| compound | symmetry | lab value | functional | remark | result |
|---|---|---|---|---|---|
| intermetallic MnAu | #166 | - | DFT (PBE) | not the ground state; doubtful | mean density of states in a window of roughly ±0.2 eV centred on E_F 0.310 states/eV per atom; spin polarisation of the electronic states near the Fermi level 0.26 % |
| tin sulfide (SnS2) | #227 | SnS2 (berndtite, P-3m1): bulk modulus = 29 GPa (single crystal, isothermal, linear P-V fit to 5 GPa, static compression) | PET-OMAD-S+D3(BJ) (machine-learned potential) | - | bulk modulus 46 GPa |